Calculations on a-ZrO2-TiO2-Bi2O3 (molar ratio 53.8:38.7:7.5) with r2SCAN+rVV10 (remark: a learned potential made the glass) yield a constant-volume specific heat (harmonic approximation, 500 K) of 0.533 J g⁻¹ K⁻¹ and a constant-volume specific heat (harmonic approximation, 600 K) of 0.550 J g⁻¹ K⁻¹.
With r2SCAN+rVV10, we obtain for amorphous Ge24S50Te26 (remark: a learned potential made the glass) a constant-volume specific heat (harmonic approximation, 500 K) of 0.361 J g⁻¹ K⁻¹ and a constant-volume specific heat (harmonic approximation, 600 K) of 0.365 J g⁻¹ K⁻¹.